{"compound": "CuCo", "space_group": "P-3m1, #164", "method": "r2SCAN", "maximum local spin magnetic moment μ_spin within a sphere [Bohr magnetons]": 1.94}
{"compound": "BaNa2SiS4", "space_group": "I-42m, #121", "method": "r²SCAN+rVV10", "E_hull [meV atom⁻¹]": 14, "cohesive energy per atom [eV/atom]": 4.24, "density [g/cm3]": 2.91}